| Formula | Symmetry | System | Functional | Static permittivity |
|---|---|---|---|---|
| alpha-PbBiVO5 | - | -1% uniaxial deformation along [001] | r2SCAN meta-GGA | 22.1 |
| Sc2MgO4 | R3m | - | r2SCAN meta-GGA | 18.6 |